First-principles data

r2SCAN predicts that brucite H2MgO2 (space group No. 164) has a density of 2.42 g/cm³, an energy above competing phases of -20 meV/atom and a cohesive energy of 4.28 eV/atom. When it is measured, the density is 2.36 g/cm³ (hexagonal, 298 K) and the cohesive energy is 2005.9 kJ/mol (298 K).